Computed values

Compound & Space group & Case & Theory & Remark & Result \\
\hline
tetragonal titanium vanadium carbide TiVC$_{2}$ & No. 123 & - & PBE & - & density of states within about 0.2 eV of the Fermi energy 0.418 states/eV per atom; Fermi-surface average of v$_{F}$ 4.389 10⁵ m/s \\
L12 LaPd$_{3}$(111) surface & No. 221 & 7.2 Å slab & optB88-vdW & - & density of states within about 0.2 eV of the Fermi energy 0.459 states/eV per atom \\
trigonal Hf$_{2}$TiCN$_{2}$(10$\bar{1}$0) surface & No. 164 & 8.3 Å slab & MS2 & - & density of states within about 0.2 eV of the Fermi energy 0.420 states/eV per atom \\
orthorhombic titanium platinum silicide TiPtSi$_{2}$(100) surface & No. 31 & 7.1 Å slab & PBEsol & - & density of states within about 0.2 eV of the Fermi energy 0.698 states/eV per atom \\
hcp Cu & - & - & PBE & - & density of states within about 0.2 eV of the Fermi energy 0.331 states/eV per atom; Fermi-surface average of v$_{F}$ 9.710 10⁵ m/s \\
SrGa2Al2 & Imm2 & (010) surface, 8.9 Å film & PBEsol & - & density of states within about 0.2 eV of the Fermi energy 0.439 states/eV per atom \\
VCrMo2N4 & P-3m1 & (11-20) surface, 4.2 Å film & PBE & doubtful & density of states within about 0.2 eV of the Fermi energy 0.632 states/eV per atom \\
HfTiSi2 & Pmc21 & (010) surface, 10.3 Å film & RPBE & - & density of states within about 0.2 eV of the Fermi energy 0.703 states/eV per atom \\